Calculations on wurtzite AlN with Mg on 33.3% of the cation sites and Ta on 16.7% of the cation sites (stress-free, one quasi-random Al24Mg16Ta8N48 cell) with r²SCAN+rVV10 (remark: the same calculation in HSE06 missed its lab check) yield a calculated E_g (counting any defect levels) of 1.83 eV.